- gaseous Si2Br6⁻, doublet, anion of: hexabromodisilane: ωB97X-D3(BJ) minimum bond length d_min(Si–Br) 2.252 Å, longest Si–Br bond length 2.316 Å, Si–Si interatomic distance 2.374 Å